| crystal | case | method | remark | result |
|---|---|---|---|---|
| MoO2Cl2 on Si(100)-(2×1) with each dimer atom capped by a single H | coverage 0.85 per nm², reacted: split into MoOHCl2 (with H from the surface, on Si) and O (on Si), 1 Mo-O bond opened | ωB97M-V//r2SCAN+rVV10 | not checked against measurements; other products may be lower | reactive adsorption energy from the gas (negative if exothermic) -1.83 eV |
| restructured model of amorphous Si3N4 containing NH2 and NH | one impact of a neutral 25 eV Ar atom, normal incidence, impact parameters 1.12 Å to N (4.2 Å deep) and 0.41 Å to Si (5.2 Å deep), slab at 0 K, depth measured from the topmost host atom, positive inward | r2SCAN molecular dynamics | the total energy wasn't well conserved; one trajectory, not a mean; a learned potential made the glass | kinetic energy of the projectile (at 37.5 fs) 17.81 eV; kinetic energy of the projectile (at 41.9 fs) 13.27 eV; kinetic energy of the projectile (at 71.9 fs) 3.21 eV; kinetic energy of the projectile (at 127.4 fs) 1.95 eV; kinetic energy of the projectile (at 184.4 fs) 2.96 eV; kinetic energy of the projectile (at 233.9 fs) 3.28 eV |
| layered hexagonal GaN doped with 16.7 cat% Lu, held flat | +2% biaxial strain relative to the wurtzite phase's (0001) plane, one Ga40Lu8N48 SQS cell | DFT (r2SCAN) | not checked against measurements | energy relative to the wurtzite film 362.1 meV per formula unit |
| InF3 + CH3 → InF2 + CH3F (abstraction, gas phase) | - | transition-state theory with Eckart tunneling on r2SCAN-D4//ωB97X-D3(BJ) | - | log10 of the rate constant in cm³ molecule⁻¹ s⁻¹ (100 °C, high-pressure limit) -16.8; log10 of the rate constant in cm³ molecule⁻¹ s⁻¹ (200 °C, high-pressure limit) -15.7; log10 of the rate constant in cm³ molecule⁻¹ s⁻¹ (300 °C, high-pressure limit) -15.0; log10 of the rate constant in cm³ molecule⁻¹ s⁻¹ (400 °C, high-pressure limit) -14.5 |